When CsRbAuInCl6 (space group F-43m, cubic) is calculated with PBE+D3(BJ), the formation energy is -1.36 eV per atom. When Al3PAs2 (space group P3m1, trigonal) is calculated with GGA-PBE, the formation energy is -0.54 eV per atom. When HfF2I2 (space group Cmmm, orthorhombic) (pressure: 1 GPa) is calculated with PBE+D3(BJ), the lattice constant a is 4.119 Å, the lattice constant b is 17.54 Å, the lattice constant c is 4.111 Å, the density is 5.257 g/cm³, the mean distance to the nearest neighbour is 2.323 Å and the shortest distance from F to its first shell of neighbours is 2.056 Å. When a sheet of GeSSe is calculated with WC (remark: doubtful), the work function is 5.69 eV. We ran PBE+D3(BJ) on Cd2ZnCl6 (space group P-3m1, trigonal) and found that its lattice constant a is 3.748 Å, its lattice constant c is 17.64 Å, its density is 3.892 g/cm³ and its mean distance to the nearest neighbour is 2.598 Å. When a sheet of HfZrP2Cl2 is calculated with GGA-PBE (remark: doubtful), the electron effective mass is 2.60 electron masses. When ordered In0.5Ga0.5S0.125Se0.875 (space group P3m1, trigonal) ((0001) plane strained biaxially by +1.5%) is calculated with PBEsol+D3, the calculated smallest direct gap is 0.234 eV. We ran SCAN on PbGeCSi (space group P3m1) and found that its density of states within about 0.4 eV of the Fermi level is 0.189 states/eV per atom. When niobium iron antimonide (NbFeSb) (space group F-43m, cubic) is calculated with GGA-PBEsol (remark: without LO-TO splitting), the highest zone-center phonon is 274 cm⁻¹. We ran rev-vdW-DF2 on SnSi2CGe2 (space group P3m1, trigonal) (pressure: 4 GPa) and found that its density of states within about 0.2 eV of the Fermi level is 0.283 states/eV per atom. When AgCd (space group Pm-3m, cubic) is calculated with DFT-LDA, the density of states within about 0.2 eV of the Fermi level is 0.241 states/eV per atom. We ran GGA-PBEsol on Ga5AlAs6 (space group R3, rhombohedral) ((0001) biaxial strain, ε∥ = +3.6%, ε⊥ = 0) (remark: doubtful: the gap is so narrow that the bands may be crossed or inverted) and found that its calculated smallest direct gap is 0.110 eV. When Ba2PCl (space group R-3m) is calculated with GGA-PBE (remark: without LO-TO splitting), the highest zone-center phonon is 223 cm⁻¹. When Fe6TeSe5 (space group R3, rhombohedral) (pressure: 8 GPa) is calculated with DFT-LDA, the largest spin moment on one atom is 2.611 μB. We ran revPBE on LaTi2TaO8 (space group I-4m2, tetragonal) and found that its calculated band gap is 2.51 eV. When ZB indium phosphide (uniaxially strained by +2.4% along [001], zero transverse strain) is calculated with GFN1-xTB (tight binding), the lowest optical phonon at the zone centre (negative if imaginary) is 319.0 cm⁻¹. When VTiO4 (space group Cmmm, orthorhombic) is calculated with GGA-PBE, the volume is 10.3 Å³ per atom. When MnCoPt3Pd3 (space group P-4m2) is calculated with r2SCAN meta-GGA, the magnetic moment is 1.04 μB per atom. We ran GGA-PBEsol on CsCl-type AuLi (remark: doubtful) and found that its volume is 14.6 Å³ per atom. We ran MACE-MPA-0 (machine-learned potential) on SnPbGe2 (space group P-4m2, tetragonal) (-0.75% [100] uniaxial strain) and found that its volume is 30.2 Å³ per atom. We ran r2SCAN+D3(BJ) on HgO (space group P3221) and found that its hole mass (harmonic mean over directions) is 1.569 m_e. When LuInO3 (space group P63/mmc, hexagonal) is calculated with PBE+D3, the volume is 14.2 Å³ per atom. We ran GGA-PBE on ordered Sn0.2Si0.8C (space group P3m1, trigonal) ((0001) plane strained biaxially by -2.4%) and found that its calculated band gap is 0.36 eV. When bcc titanium is calculated with GGA-PBE, the density of states within about 0.2 eV of the Fermi level is 2.313 states/eV per atom and the mean Fermi velocity is 2.939 10⁵ m/s.